Formula, Space group, Case, Theory, Remark, Result
SnTeSe, -, 2D sheet, revPBE, doubtful, CBM depth below vacuum 5.2 eV
(001) Hf3C2N surface, "Immm, no. 71", 14.6 Å slab, PET-OMAD-S (machine-learned potential), -, specific surface energy 4.1 J m-2
ordered CdSe0.75Te0.25, "P3m1, no. 156", "indium atom occupying a cadmium lattice site (In_Cd) (site 2 of 4), substituted fraction x = 1/16", DFT-r2SCAN, -, a-axis lattice constant 4.426 Å; c-axis length 14.52 Å; average bond length at the dopant site (4 nearest neighbors) 2.786 Å; change in average atomic volume 1.109 %
lithium caesium sulphate, "P63, no. 173", "barium atom occupying a cesium lattice site (Ba_Cs), substituted fraction x = 1/4", DFT-PBE, -, substitution energy E_sub 1.1 eV
calcium dichloride, -, "slab cut parallel to the (001) plane, ≈10 Å thick, Ca → Ba substitution at the outermost Ca sites", HSE06@PBE, -, ionization energy 6.3 eV
(001) rock-salt hafnium(III) nitride surface, "Fm-3m, no. 225", 6.8 Å slab, DFT-r2SCAN, -, "near-Fermi-level density of states (DOS, window half-width ≈ 0.2 eV) 0.303 states/eV per atom"
CuPt-ordered InAs0.5Sb0.5, -, "cadmium atom occupying an indium lattice site (Cd_In) (next to 1 As and 3 Sb), substituted fraction x = 1/14", DFT-PBEsol, -, "near-Fermi-level density of states (DOS, window half-width ≈ 0.4 eV) 0.149 states/eV per atom"
(110) FeCo2Ni surface, "P4/mmm, no. 123", 6.9 Å slab, DFT-PBEsol, -, specific surface energy 2.8 J m-2
Al5InTeSe3S2, -, 2D sheet, HSE06@PBE, doubtful, ionization energy 5.9 eV
Pt3SSe5, P3m1, -, DFT-PBE, -, "near-Fermi-level density of states (DOS, window half-width ≈ 0.4 eV) 0.232 states/eV per atom"
(010) Y2HfSiO7 surface, "Cm, no. 8", 9.2 Å slab, DFT-PBE, doubtful: it includes the strain energy of another functional's geometry, specific surface energy 1.1 J m-2
(11-20) TiMoC surface, "P3m1, no. 156", 7.5 Å slab, RPBE, doubtful: it includes the strain energy of another functional's geometry, specific surface energy 2.7 J m-2